DFT results

Within DFT (r2SCAN), an O atom (bonded to 2 In and 1 Ga; 2.23 Å from the defect) at interstitial H (charge +1; as a hydroxyl; nearest metals Ga at 2.4 Å, Ga at 2.7 Å, Zn at 2.7 Å, Ga at 2.8 Å and Ga at 3.2 Å) in am-InGaZnO₄ (remark: not checked against measurements; a learned potential made the glass; includes a lasting rearrangement of the glass; without the cell's charged background, about 0.2 eV higher per unit of positive charge; with the core hole its sign may differ) is found to have an initial-state oxygen 1s core-electron binding energy minus its mean value in the film without defects of -0.08 eV and an initial-state O 1s core-level binding energy shift relative to the same atom in the defect-free structure of -0.27 eV.